Calculated properties

LaBS3 in Pna21 / r2SCAN meta-GGA / bulk modulus K 55 GPa
SnRbSb in P63mc / r2SCAN+rVV10 / mass per unit volume 4.73 g cm⁻³ / energy relative to the most stable decomposition products -39 meV per atom / energy of cohesion 2.79 eV atom⁻¹